Simulation summary

Crystal  Symmetry  System  Theory  Remark  Result
gaseous OsOCl2  -  name: dichlorooxoosmium  ωB97M-V//ωB97X-D3(BJ)  -  change in cation energy upon geometry optimization from the neutral structure -0.15 eV; E(anion, optimized) − E(anion, neutral geometry) -0.27 eV
CH$_{2}$CH on δ-Ni$_{2}$Si(100), Ni-terminated, in the b < a < c axis setting  -  -  rev-vdW-DF2  this method missed its lab check  formation energy relative to CH$_{4}$(g) and H$_{2}$(g) 1.77 eV
amorphous InGaZnO4 of low density (5.24 g/cm³)  -  Zn atom (bonded to 3 O; to 4 O without the defect; 1.71 Å from the defect) at an O vacancy (charge 0; the missing O was bonded to 1 In and 2 Zn; nearest metals In at 1.7 Å, Zn at 1.7 Å, Zn at 2.9 Å, Ga at 3.1 Å and Ga at 3.3 Å)  r2SCAN meta-GGA  not checked against measurements; a learned potential made the glass; with the core hole its sign may differ  ΔE$_{B}$(Zn 1s, initial state) with respect to the pristine-film Zn average 0.70 eV; initial-state Zn 1s core-level binding energy shift relative to the same atom in the defect-free structure 0.65 eV
2H-tungsten(IV) selenide  -  nitrogen-oxygen pair (NSe–OSe), 2H polytype, at the measured lattice, charge -1, atom: W with 1 N at 2.02 Å, 1 O at 2.09 Å and 4 Se at 2.54 to 2.55 Å, 2.0 Å from the defect  r2SCAN ΔSCF  such values missed their lab check, which had only other elements  W 4f binding energy shift with respect to the pristine bulk -0.07 eV; initial-state term of ΔE$_{B}$(W 4f) (defective minus perfect crystal) -0.15 eV; final-state term of the W 4f CLS (referenced to the defect-free bulk) 0.08 eV
amorphous Ta$_{2}$O$_{5}$ with 4.7 OH/nm²  -  bis(ethylcyclopentadienyl)ruthenium adsorbed on a full inhibitor layer of butanethiol (bound by BuSH + OH* → C4H9S* + H2O; 3.1 per nm²), less one molecule per cell,, 1.27 nm² slab cell, gas phase at 10 Pa  transition-state theory on rev-vdW-DF2//r2SCAN+rVV10  not checked against measurements; one patch of a glass that a learned potential made; the slab has a lower form; with estimated vibrations  log10(equilibrium coverage) of the molecularly adsorbed species at 250 °C, as a fraction of sites and with reactions neglected -3.1
polar Pca2₁ ZrO$_{2}$ containing Sr on 3.12% of cation sites together with compensating O-site vacancies on 1.56% of O sites  -  (001) film, +2% epitaxial strain, one Zr$_{31}$SrO$_{63}$ SQS supercell  r2SCAN+rVV10  -  cell volume divided by the number of cation sites 35.12 Å³; mean displacement of the anions along the polar axis from the cubic fluorite positions 0.255 Å; mean in-plane stress (tensile positive) 7.6 GPa
the sublimation 1/2 Zn2(C10H24N3O)2(Me)2(s) → ZnC11H27N3O(g) (C10H24N3O has SMILES CN(C)CC([O-])(CN(C)C)CN(C)C)  -  molecular crystal, space group P21/c, 2 formula units per primitive cell  rev-vdW-DF2  this method missed its lab check on differences between like compounds; this functional's sublimation energies depend on the pseudopotentials  static sublimation energy without vibrational contributions 147.0 kJ mol⁻¹; molar sublimation enthalpy Δ_subH_m(298 K) 141.6 kJ mol⁻¹
isolated neutral Mg–Ta diatomic system  -  energetically most favorable electronic state identified  scalar-relativistic r2SCAN  -  excitation energy from the lowest to the next electron configuration found at 0.9 Å 0.02 eV; excitation energy from the lowest to the next electron configuration found at 1 Å 0.53 eV; excitation energy from the lowest to the next electron configuration found at 1.1 Å 0.20 eV; excitation energy from the lowest to the next electron configuration found at 1.2 Å 0.23 eV; excitation energy from the lowest to the next electron configuration found at 1.3 Å 0.01 eV; excitation energy from the lowest to the next electron configuration found at 1.4 Å 0.10 eV
Ta (elemental tantalum)  Im-3m  step running along the [1-10] direction on the (110) facet, Ta atom coordinated by 7 atoms within 3.41 Å, non-reconstructed (9 9 -2) vicinal with single-height steps separating terraces of width 14.8 Å  GGA-PBEsol  -  displacement u$_{⊥}$ from the bulk lattice site (normal to the vicinal plane, positive outwards) -0.30 Å; average bond length change relative to bulk -4.6 %; centre of the occupied d band (ε$_{d}$ − E$_{F}$) -1.44 eV
a Si dangling bond (backed by three Si) near the interface of HfO2 on Si(001)  -  0.7 Å into the Si from interface 2, the lower (001) face of Si against HfO2, total charge 0, reaction: Si• + H2O → Si-OH + H  RPBE  one path at one site in one model; the released atom ends up bonded, not free; an end point may not be fully relaxed; the path dips below its end; not checked against measurements  final-state energy on the reaction path, measured from the unreacted neutral dangling bond and isolated H$_{2}$O -0.33 eV
CaGaGe  P6$_{3}$/mmc  crystal structure from r2SCAN  r2SCAN + spin-orbit coupling + Boltzmann transport with a constant mean free path  not checked against measurements  [ρ(B) − ρ(0)]/ρ(0) (orbital, B ⊥ J, mean of three axes, Bλ = 100 T nm) 1.9 %; [ρ(B) − ρ(0)]/ρ(0) (orbital, B ⊥ J, mean of three axes, Bλ = 1000 T nm) 42 %; longitudinal orbital MR (three-axis average, field × mean free path = 100 T nm) 0.37 %; longitudinal orbital MR (three-axis average, field × mean free path = 1000 T nm) 10 %
slab model of the orthorhombic Pca21 ZrO$_{2}$ (010) surface (free-standing, 4 cation layers)  -  polar axis: c, adsorbates: none  one-shot HSE06 on r2SCAN+rVV10 orbitals and geometries  not checked against measurements; the k-mesh can miss a band edge  electron affinity E$_{vac}$ − E$_{C}$ (bulk E$_{C}$, avg. of both faces) 2.77 eV
isolated neutral Sc–Br diatomic system  -  lowest electronic state found, unrestricted calculation  scalar-relativistic r2SCAN  -  total spin squared ⟨S²⟩ at an interatomic distance of 1.2 Å 6.01; total spin squared ⟨S²⟩ at an interatomic distance of 1.3 Å 2.02; total spin squared ⟨S²⟩ at an interatomic distance of 1.4 Å 0.00; total spin squared ⟨S²⟩ at an interatomic distance of 1.5 Å 0.00; total spin squared ⟨S²⟩ at an interatomic distance of 1.6 Å 0.00; total spin squared ⟨S²⟩ at an interatomic distance of 1.8 Å 0.00
ZrN (zirconium(III) nitride)  Fm-3m  carbon atoms randomly occupying nitrogen lattice sites, 6% of N sites, equivalent to 2.9 per 100 total lattice sites  GGA-PBEsol  -  ρ 7.36 g cm⁻³; volume dilatation referred to a perfect lattice of as many sites (uncertain by no less than 0.5 percentage points) 0.4 %
layered hexagonal (held flat) AlN with B on 12.5% of the cation sites and Y on 12.5% of the cation sites  -  stress-free, one quasi-random Al36B6Y6N48 cell  r2SCAN meta-GGA  not checked against measurements  energy above the wurtzite phase 283.1 meV per formula unit
α-Al2O3  R-3c  Ga on Al's site next to N on O's site, charge -1, atom: Al with 1 N at 1.82 Å and 5 O at 1.87 to 2.02 Å, 1.8 Å from the defect  HSE06 ΔSCF on r2SCAN geometries  such values missed their lab check, which had only other elements  Al 2p binding energy shift with respect to the pristine bulk -1.11 eV